Calculated properties

Crystal  Symmetry  System  Theory  Remark  Total energy with respect to the Fm3̄m-ordered phase [meV/atom]
HfAgF₆  P4/mmm, tetragonal  P4/mmm order with 33% unlike pairs  PET-OMAD-S (machine-learned potential)  -  59.68
ScCo2Sn  P4/mmm  P4/mmm order with 33% unlike pairs  HSE12s  doubtful: it includes the strain energy of another functional's geometry  281.4
Ti2MnFe  Pm-3m  -  HISS  doubtful: it includes the strain energy of another functional's geometry  -79.43
VCo2Ga  Pm-3m  -  PBEsol  doubtful  55.09
Sr₂HgGe  Pm3̄m, cubic  -  LDA  doubtful  43.26
Ni₂AuIn  P4/mmm, tetragonal  -  PET-OMat-S (machine-learned potential)  -  45.58
Ta₂CrFe  P4₂/mmc, tetragonal  -  revTPSS  doubtful: it includes the strain energy of another functional's geometry  17.22
Cs₂KYBr₆  P4/mmm, tetragonal  P4/mmm order with 33% unlike pairs  r2SCAN  -  101.9
K2ZrTaN6  P4/mmm  P4/mmm order with 67% unlike pairs  HSE06  doubtful: it includes the strain energy of another functional's geometry  12.35
MgPd2Zn  Pm-3m  -  LDA  doubtful: it includes the strain energy of another functional's geometry  5.629
Sr₆AlGaO₂  P4/mmm, tetragonal  P4/mmm order with 67% unlike pairs  HISS  doubtful: it includes the strain energy of another functional's geometry  -0.115
TiCu2Al  P4/mmm  P4/mmm order with 33% unlike pairs  EAM (force field)  -  -39.76